First-principles data

GGA-PBEsol gives Cu2ZnGeTe4 in I-4 (remark: without LO-TO splitting) a maximum zone-center phonon frequency (no LO-TO splitting) of 212 1/cm.